Simulation summary

PET-OMat-S (machine-learned potential) predicts that the (10-10) surface of TiWGe (space group P-62m) (6.1 Å film) has an E_surf of 2.13 J/m².
GGA-PBEsol gives the CsVBr3(11-20) surface (space group P63/mmc) (slab thickness = 11.2 Å) (remark: not the ground state) an E_surf of 0.15 J/m².
GGA-PBE gives the MgAg3(100) surface (space group I4/mmm) (slab thickness = 6.1 Å) (remark: doubtful: it includes the strain energy of another functional's geometry) an E_surf of 0.88 J/m².
GGA-PBE predicts that the Au2InSn(100) surface (space group Pmn21) (slab thickness = 8.1 Å) (remark: doubtful: it includes the strain energy of another functional's geometry) has an E_surf of 0.56 J/m².
MACE-MPA-0 (machine-learned potential) predicts that the LiTi2O4(010) surface (space group Imm2) (slab thickness = 4.0 Å) has an E_surf of 0.45 J/m².
GGA-PBEsol gives the CdZnSe2(11-20) surface (space group P3m1) (slab thickness = 6.2 Å) an E_surf of 0.32 J/m².
GGA-PBE predicts that the In5AsSb4(100) surface (space group I-4m2) (slab thickness = 7.0 Å) has an E_surf of 0.38 J/m².
GGA-PBEsol predicts that the theta-alumina(001) surface (slab thickness = 21.9 Å) has an E_surf of 1.67 J/m². In experiments on Al2O3 (phase not stated), the mean surface energy is 0.905 J/m² (face).